DFT results

r²SCAN gives ScNbAl₆ [P4/mmm, #123] a heat of formation of -0.40 eV per atom.
r2SCAN+rVV10 gives AcHgN [C2/m, #12] a V/N of 23.4 Å³ per atom.
PBE+U predicts that LiMgMn2O4 [C2/c] has a largest atomic magnetic moment of 4.20 μ_B, a magnetic polarization J of 0.00 T and a ferromagnetic stabilization energy relative to the lowest competing magnetic order of -35 meV per magnetic atom.
r²SCAN predicts that SnSiN2 [Ima2] has a mass per unit volume of 5.74 g/cm3 and an E_coh of 4.92 eV per atom.